According to Boltzmann equation in the hybrid HSE06, with Cu's mass set to 254, delafossite CuAlO2 (R-3m) (temperature: 300, grain: 20, mass of: Cu, mass: 254.0) has a κC/(κP + κC) at T = 300 K (phonon BTE, HSE06, mass substitution on one element) of 0.26 %, a Γ_4ph/Γ_total of heat-carrying modes (300 K, BTE, HSE06, modified mass for one element) of 10.0 %, a MFP above which phonons carry half of the heat at 300 K (HSE06 Boltzmann transport, mass of one element altered) of 117.8 nm, an a-axis lattice thermal conductivity at 300 K (BTE, HSE06, atomic mass of one element modified) of 50.62 W/(m K), a b-axis lattice thermal conductivity κ_lat at 300 K with mass substitution on one element (HSE06, phonon BTE) of 50.62 W/(m K) and a lattice thermal conductivity along the c axis at 300 K (BTE, HSE06) with the atomic mass of one element altered of 69.93 W/(m K).

At the G0W0@r2SCAN level, 1T-ZrSe2 (P-3m1) shows a Nv*K* (electrons, G_0W_0) of 5.1, a G0W0 electron effective mass along the lightest direction of 0.44 m0, a maximum eigenvalue of the G0W0 electron effective mass tensor of 1.42 m0, an assured n-type complexity factor calculated with G0W0 of 5.1 and an assured electron DOS mass mde from one-shot GW of 1.67 m0.

At the DFT-r2SCAN level, the (210) surface of Ta2CN (P4/mmm) shows a surface energy per unit area of 1.89 J/m^2.

According to DFT-r2SCAN, Ag2Ni3Mn3FePd(AsO4)2(PO4)4 (C2) has a total magnetic moment per atom of 0.00 Bohr magnetons per atom.

According to r2SCAN, with independent particles, Zr3Nb2Si3O (P63/mcm) has a thin-film extinction coefficient (k) at λ = 193 nm of 2.15, a Re(ñ) of the film at 193 nm of 2.11 and a film thickness required to reach an optical density of 3 at 193 nm of 49 nm.

According to DFT-r2SCAN, Zn2NiTi3O9 (P-3) has a D_calc of 5.18 g/cm3, a decomposition energy ΔEd (compound minus competing phases) of 17 meV/atom and an atomisation energy per atom of 5.74 eV/atom.

According to r2SCAN+D4, Sb8Se3 (R-3m) has an E_f of -0.11 eV/atom.

At the DFT-r2SCAN level, Cu2CdTiS4 (Pc) shows a cell volume per atom of 20.1 Å^3/atom.

According to DFT-r2SCAN, AgZn2GaSe4 (I-42m) has a D_calc of 5.45 g/cm3, a decomposition energy ΔEd (compound minus competing phases) of 9 meV/atom and an atomisation energy per atom of 3.03 eV/atom.

According to HSE06+D3, SiSeS (Pna21) has a calculated band gap Eg of 3.15 eV.

At the DFT-r2SCAN level, the (100) Mo5Ir3 surface (Amm2) shows a surface energy per unit area of 2.41 J/m^2.

According to DFT-r2SCAN, Nb5MoB12 (R-3m) has a cell volume per atom of 9.2 Å^3/atom.

At the Boltzmann equation in r2SCAN+U level, Tl2MoO4 (C2) (temperature: 300) shows a mean relative phonon linewidth at 300 K (BTE, r2SCAN+U) of 55.8 %.

At the r2SCAN's bands fitted to HSE06's (with spin-orbit coupling) level, ZnGaSbTe (Pmc21) (temperature: 600, bands: hse06, carriers: electrons, doping: 19) shows a HSE06 band gap of the underlying bands, including spin–orbit coupling of 0.58 eV.

At the DFT-HSE06 level, LiTmMgS3 (Imm2) (remark: 4f levels left out) shows a calculated band gap Eg of 3.15 eV.

At the DFT-r2SCAN level, RaGaSi5 (Pnma) shows a root-mean-square Fermi speed ⟨v_F²⟩^(1/2) of 8.95 10⁵ m/s, a plasma frequency along the a axis of 0.90 eV, an ωp,b of 5.79 eV and an unscreened plasma frequency along c of 1.29 eV.